First-principles data

## cubic Ca-Mg-Zn-Al compound CaMgZnAl (F-43m), external pressure of 6 GPa
r2SCAN results
lowest optical phonon frequency at Γ (imaginary shown as negative): 138.5 1/cm

## trigonal SrCa2Sb2 (strontium calcium antimonide) (P-3m1)
PBEsol results
lowest optical phonon frequency at Γ (imaginary shown as negative): 74.45 1/cm
average electronic part of the relative permittivity: 8.293
orientation-averaged phonon thermal conductivity at 300 K: 2.502 W/m·K
lattice contribution to the thermal conductivity normal to the c axis at 300 K: 2.344 W/m·K
lattice thermal conductivity κ_L along c at 300 K: 2.818 W/m·K
directionally averaged lattice thermal conductivity at 300 K without isotope scattering: 2.514 W/m·K

## rhombohedral YBiO3 (yttrium bismuth oxide) (R-3)
r2SCAN results
lowest optical phonon frequency at Γ (imaginary shown as negative): 107.3 1/cm
orientation-averaged phonon thermal conductivity at 300 K: 3.237 W/m·K
lattice contribution to the thermal conductivity normal to the c axis at 300 K: 3.324 W/m·K
lattice thermal conductivity κ_L along c at 300 K: 3.062 W/m·K
directionally averaged lattice thermal conductivity at 300 K without isotope scattering: 3.237 W/m·K

## trigonal Ca2Al2Se5 (calcium aluminum selenide) (P-3m1), (0001) in-plane biaxial strain of +1.5%
PBEsol+D3(BJ) results
lowest optical phonon frequency at Γ (imaginary shown as negative): 36.62 1/cm

## tetragonal Na2ZnSnTe4 (sodium zinc tin telluride) (I-4)
MACE-MPA-0 (machine-learned potential) results
lowest optical phonon frequency at Γ (imaginary shown as negative): 34.33 1/cm

## rhombohedral RbK4AgSb2 (rubidium potassium silver antimonide) (R-3m)
SevenNet-0+D3(BJ) (machine-learned potential) results
lowest optical phonon frequency at Γ (imaginary shown as negative): 38.71 1/cm

## orthorhombic CdCu2SiSe4 (Pmn21), under uniaxial strain of +3% in the [010] direction, other dimensions fixed
r2SCAN results
lowest optical phonon frequency at Γ (imaginary shown as negative): 42.87 1/cm

## trigonal La3SbBi2 (P-3m1)
HSE06 results
lowest optical phonon frequency at Γ (imaginary shown as negative): 62.33 1/cm

## triclinic Tl2MgCaBrCl5 (P1), external pressure of 2 GPa
PBEsol results
lowest optical phonon frequency at Γ (imaginary shown as negative): 24.69 1/cm
average electronic part of the relative permittivity: 3.987
isotropically averaged refractive index n(λ → ∞): 1.997

## In4GeS3 (I4/mmm), -1% uniaxial strain along [100]
PBEsol results
lowest optical phonon frequency at Γ (imaginary shown as negative): 47.36 1/cm

## trigonal GeSi10C (P3m1), (0001) in-plane biaxial strain of -2%
SOGGA results
lowest optical phonon frequency at Γ (imaginary shown as negative): 60.13 1/cm

## rhombohedral In7PAs6 (R3m)
r2SCAN results
lowest optical phonon frequency at Γ (imaginary shown as negative): 25.99 1/cm

## monoclinic AuGeAs2 (C2/m)
r2SCAN results
lowest optical phonon frequency at Γ (imaginary shown as negative): 47.95 1/cm

## ZrCuGe (P4/nmm)
SevenNet-l3i5 (machine-learned potential) results
lowest optical phonon frequency at Γ (imaginary shown as negative): 88.28 1/cm

## tetragonal PtS (platinum sulfide) (P42/mmc), (100) in-plane biaxial strain of -1.5%
PBEsol results
lowest optical phonon frequency at Γ (imaginary shown as negative): 107.8 1/cm

## trigonal Ca-Cu compound Ca3Cu2 (P-3m1)
PBEsol results
lowest optical phonon frequency at Γ (imaginary shown as negative): 79.96 1/cm